Computed values

La substituting for Hf paired with an O vacancy at the 180° domain wall on (100) in polar orthorhombic (Pca2₁) HfO2, with the tetragonal pattern reversed and the polar layers in register, charge +1, defect at (0, 0, 0) and (0.25, -0.25, 0.25) of the non-polar parent's cell, 3-fold O site, one defect per 51 Å² of wall, wall moving with oxygen crossing the cation plane by r2SCAN+rVV10 (remark: not checked against measurements) -> barrier for the same area of wall without the defect 0.097 eV